Computed values

An O atom (bonded to 4 In; 3.64 Å from the defect) at interstitial H (charge +1; as a hydroxyl; nearest metals Ga at 2.4 Å, Ga at 2.5 Å, In at 2.7 Å, Ga at 2.8 Å and In at 3.5 Å) in low-density non-crystalline InGaZnO$_{4}$ (mass density 5.53 g/cm³) was studied in LAK on r2SCAN geometries (remark: such values missed their lab check; a learned potential made the glass), where its ¹⁷O C_Q equals 1.02 MHz.